According to r²SCAN, Ca4Ga2Sn5 (space group P2/m) has a Drude plasma energy ħΩ_p of 3.31 eV, a Fermi-surface rms average of vF of 6.63 ×10⁵ m/s, a λ × ρ0 of 31.2 ×10⁻¹⁶ Ω m², an ωp,min of 3.01 eV, a plasma frequency along the direction where it is highest of 3.64 eV and a product of bulk resistivity and mean free path (ρ0λ) along the optimal axis of 27.9 ×10⁻¹⁶ Ω m².
At the r2SCAN+rVV10 level, Ba2AuBi3 (space group Pmm2) shows a reflectance trough wavelength of 740 nm and a reflectance at the dip of 39 %.
According to r²SCAN, NbSi (space group Cmcm) has a minimum Si–Si interatomic distance of 2.39 Å and a NN Nb–Si separation of 2.62 Å.
According to r²SCAN, La2Pt4CuZn3 (space group P-4m2) has a G-modulus of 27.7 GPa, a tensile modulus of 77.3 GPa, a Poisson's ratio (μ) of 0.40, a density of 11.6 g/cm3, a B of 122 GPa and a universal anisotropy of 0.15.
According to r²SCAN, YGa3 (space group P6_3/mmc) has an electric field gradient Vzz at Ga of -0.76 ×10²¹ V/m², a Ga quadrupolar asymmetry parameter ηQ of 0.75, a magnitude of e²qQ/h at the Ga site of 3.15 MHz and a position of the highest-frequency peak in the gallium NQR spectrum of 1.72 MHz.
According to r2SCAN+U, Cs3U2O7 (space group Cmcm) has a formation energy from the elements of -2.90 eV per atom.
According to r2SCAN+U+rVV10, CuAl2(SeO3)4 (space group P21/c) has a theoretical direct band gap of 2.40 eV.
At the r²SCAN level, thiospinel copper cobalt sulfide shows a density of states at the Fermi level of 0.58 per eV per atom.
According to r2SCAN+rVV10 shifted to the HSE06 gap, K2CuBr2Cl (space group Cmcm) has a refractive index along the a axis at 589 nm of 1.75, a RI at 589 nm (along b) of 1.72 and a refractive index nc at 589 nm of 1.70.
According to r²SCAN, Sc4RhZn3 (space group Pmmm) has an absorption cross section per unit volume of a small sphere in water from 400 to 700 nm of 19 μm²/μm³ and an absorption cross section per unit volume of a small sphere in water from 700 to 1350 nm of 8.3 μm²/μm³.
According to r2SCAN+rVV10, RbAcVS4 (space group P2_1/m) has a 4p orbital population per Rb atom (occupied states) of 6.0, an occupied Rb 4p band centre relative to the VBM of -11.30 eV, a 6d orbital population per Ac atom (occupied states) of 1.8, a 5f orbital population per Ac atom (occupied states) of 0.4, an occupied Ac 5f band centre relative to the VBM of -3.07 eV and a 3d orbital population per V atom (occupied states) of 3.7.
According to r²SCAN, BaLaPd2Zn2 (space group P-3m1) has an absorption cross section per unit volume of a small sphere in water from 400 to 700 nm of 28 μm²/μm³ and an absorption cross section per unit volume of a small sphere in water from 700 to 1350 nm of 5.3 μm²/μm³.
At the r²SCAN level, KIn2F8 (space group C2/m) shows an E_above_hull of 24 meV atom⁻¹, a cohesive energy per atom of 3.77 eV per atom and a density of 4.88 g/cm3.
At the r²SCAN level, Na2LiAgSe2 (space group Ibam) shows a NN Li–Se separation of 2.62 Å, a NN Ag–Se separation of 2.76 Å and a NN Na–Se separation of 2.94 Å.
At the r²SCAN level, Rb2CaCuF6 (space group P4/mmm) shows a NN Cu–F separation of 1.95 Å, a NN Ca–F separation of 2.22 Å and a NN Rb–F separation of 2.95 Å.
At the r2SCAN+U level, Ag2CuCoF6 (space group P2_1/c) shows an electron effective mass along b of 2.6 mₑ, an electron effective mass along an axis tilted 14 degrees from [10−1] of 2.8 mₑ and an electron effective mass along an axis tilted 20 degrees from [101] of 5.3 mₑ.
At the r2SCAN shifted to the HSE06 gap level, TlBa2PuO6 (space group C2/m) shows a refractive index at 589 nm in a direction 21° from the a axis of 2.59, a RI at 589 nm (along b) of 2.65 and a refractive index at 589 nm at 12° to the c axis of 2.65.
At the r2SCAN+U+rVV10 level, Ga2VI8 (space group C2/m) shows a mean atomic volume of 38.4 Å3/atom.
At the r2SCAN+U shifted to the HSE06 gap level, Ni2Mn3V(PO4)6 (space group P1) shows a RI (long-wavelength limit) of 1.94, a high-frequency relative permittivity of 3.78, a real refractive index (589 nm) of 2.12, a Δn(λ → ∞) of 0.067, a refractive-index anisotropy at 589 nm of 0.233 and an optical absorption edge at 1 μm⁻¹ (direct transitions only) of 2.39 eV.
According to HSE, C13H12AlCl3N2 (space group P-1) has a theoretical band gap Eg of 4.00 eV.
According to r2SCAN+rVV10, TeSe2 (space group P1) has a G-modulus of 9.4 GPa, a tensile modulus of 24.3 GPa, a Poisson's ratio (μ) of 0.29, a density of 5.18 g/cm3, a B of 17.8 GPa and a universal anisotropy of 2.0.
At the r2SCAN+rVV10 level, Cs6BrF5 (space group C2/m) shows a VB1–VB2 splitting of 0.01 eV.
At the r²SCAN level, LaAu6In (space group Pmm2) shows an average Bader volume per La atom of 20.9 Å^3, an average Bader volume per Au atom of 21.7 Å^3 and an average Bader volume per In atom of 16.7 Å^3.
At the r²SCAN level, La3Ge2Si2 (space group C2/m) shows a R(450 nm) of 47 %, a R(550 nm) of 48 %, a R(633 nm) of 50 % and a R(650 nm) of 50 %.
According to r2SCAN + SOC, Ba3MgSn2 (space group Ibam) has a spin splitting of the valence band of 0.00 meV, a spin-splitting parameter α of the valence band of 0.00 eV Å, a spin splitting ΔCB of 0.00 meV and a CB spin-splitting coefficient α of 0.00 eV Å.
According to r²SCAN, Ti2AlC (space group R-3m) has a magnitude of e²qQ/h at the Al site of 17.2 MHz, a position of the highest-frequency peak in the aluminum NQR spectrum of 5.16 MHz, an electric field gradient Vzz at C of 0.18 ×10²¹ V/m² and a C quadrupolar asymmetry parameter ηQ of 0.00.
According to r²SCAN, Y2Ag3Au (space group P4mm) has a formation energy from the elements of -0.48 eV per atom.
At the r2SCAN+rVV10 level, IrSeCl (space group P3m1) shows a formation energy from the elements of -0.52 eV per atom.
According to r2SCAN+rVV10, C16H14CdN2O6 (space group C2/c) has an electric field gradient Vzz at N of -7.34 ×10²¹ V/m², a N quadrupolar asymmetry parameter ηQ of 0.10, a magnitude of e²qQ/h at the N site of 3.63 MHz, a position of the highest-frequency peak in the nitrogen NQR spectrum of 2.81 MHz, an electric field gradient Vzz at Cd of 5.01 ×10²¹ V/m² and a Cd quadrupolar asymmetry parameter ηQ of 0.15.
At the r²SCAN level, strontium diselenite (space group P-1) shows an effective mass of holes in a direction inclined at 30° to [011] of 4.1 mₑ, an effective mass of holes in a direction inclined at 12° to [1−11] of 9.1 mₑ and an effective mass of holes in a direction inclined at 20° to [11−1] of 13 mₑ.
According to r2SCAN+U, Fr2MnF5 (space group P4/mmm) has a formation energy from the elements of -2.96 eV per atom.
According to r2SCAN+rVV10, PbY5Te4 (space group I4/m) has an interband contribution to ε2 at 0.5 eV of 16, an interband contribution to ε2 at 0.75 eV of 4.3, an interband contribution to ε2 at 1 eV of 2.1, an interband contribution to ε2 at 1.25 eV of 2.0, an interband contribution to ε2 at 1.5 eV of 2.9 and an interband contribution to ε2 at 2 eV of 8.0.